Computed values

With r2SCAN+rVV10, we obtain for the reaction Hf(OtBu)4 → Hf(OtBu)3* + OtBu* (Hf(OtBu)4 = tetrakis(tert-butoxo)hafnium) at a full inhibitor layer of acetylacetone (enol) (bound by Hacac → C5H7O2* + ½ H2; 2.5 per nm²) on Ru(0001) (clean surface) (1.57 nm² periodic slab model) (remark: an unconfirmed saddle; the inhibitors move aside, over an unknown barrier) a Bader charge of the reacting Ru atom at the transition state of 0.08 e, a Bader charge of the reacting Hf atom at the transition state of 2.62 e and a Bader charge of the reacting O atom at the transition state of -1.17 e.
With r2SCAN+rVV10, we obtain for the reaction Ru(tmm)(CO)3 → Ru(tmm)(CO)2* + CO* (Ru(tmm)(CO)3 = tricarbonyl(trimethylenemethane)ruthenium) at a full inhibitor layer of aniline (bound by aniline → C6H6N* + ½ H2; 2.0 per nm²) on Co(0001) (clean surface) (1.47 nm² periodic slab model) (remark: the inhibitors move aside, over an unknown barrier) a Bader charge of the reacting Ru atom at the transition state of 0.62 e and a Bader charge of the reacting C atom at the transition state of 0.60 e.
With r2SCAN+rVV10, we obtain for the reaction aniline → C6H6N* + H* (by C-H scission) on bare RuO2(110) (1.18 nm² cell) (remark: r2SCAN+rVV10's magnetism here may be an artefact) a Bader charge of the reacting Ru atom at the transition state of 1.72 e, a Bader charge of the reacting O atom at the transition state of -0.97 e, a Bader charge of the reacting C atom at the transition state of -0.30 e and a Bader charge of the reacting H atom at the transition state of 0.45 e.